compound, symmetry, case, method, remark, isotropic ¹⁷⁷Hf hyperfine coupling a [MHz], axial ¹⁷⁷Hf hyperfine coupling b (A∥ = a + 2b) [MHz]
monoclinic HfO2, P21/c, "Sn_Hf-Cu_i, charge 0, spin 1/2, about C1 symmetry, nucleus: Hf with 7 O at 2.02 to 2.26 Å, 3.91 Å from the atom with the most spin", DD-PBE0 on HSE06 geometries, hardly checked against measurements for such a metal; this charge is never the stable one; the isotropic part lacks core polarization, 7.72, 0.89